Simulation summary

formula, space group, system, theory, remark, formation energy [eV/atom]
ScAlN2, P4/mmm, -, LDA, -, -1.8
YHf2Ta, Pmm2, -, GGA-PBE, -, 0.2
monoclinic TaZrTi₂Si₄, Pm, -, r²SCAN, doubtful: it includes the strain energy of another functional's geometry, -0.7
monoclinic Ti₂TaNbN₄, P2/m, -, LDA, doubtful: it includes the strain energy of another functional's geometry, -2.0
monoclinic sodium indium tungstate, P2/c, "0% unlike-species pairs, P2/c ordering", vdW-DF, doubtful: it includes the strain energy of another functional's geometry, -2.2
orthorhombic La₃Ni₂Ga₂, Pbcm, -, GGA-PBE, -, -0.5
cubic CdNiS₂, Fd3̄m, -, GGA-PBE, doubtful: it includes the strain energy of another functional's geometry, -0.2
AlVC2, P3m1, -, AM05, doubtful: it includes the strain energy of another functional's geometry, 0.2
tetragonal AgSnAs, P4₂/mmc, -, LDA, doubtful: it includes the strain energy of another functional's geometry, 0.3
trigonal TaNbS₃Se, P3m1, -, MACE-MPA-0 (machine-learned potential), doubtful: it includes the strain energy of another functional's geometry, -1.0
tetragonal MgMn₃Se₄, P4̄m2, -, SevenNet-0 (machine-learned potential), -, -0.6
trigonal WHf₂SiO₈, P3m1, -, rev-vdW-DF2, -, -2.7